fluorinated wurtzite ZnO(101̄0) (F coverage 11.9 nm⁻²), surface Zn atom (bonded to 2 F and O, and to C of the adsorbate; 1.2 Å below the adsorbate-free surface's top heavy atom) beside reacted AlMe2Cl (split into C2H6Al (on F, O and Zn) and Cl (on Zn)), adsorbate coverage of 0.75 per nm² by r2SCAN ΔSCF on r2SCAN+rVV10 geometries (remark: its lab check passed, but had no case like this; the surface is metastable, as it has a lower form; other products may be lower) → Zn 2p3/2 binding energy shift relative to the substrate peak 0.38 eV, initial-state contribution to the Zn 2p3/2 core-level shift relative to the substrate peak -0.22 eV, relaxation contribution to the Zn 2p3/2 chemical shift with respect to the substrate peak 0.60 eV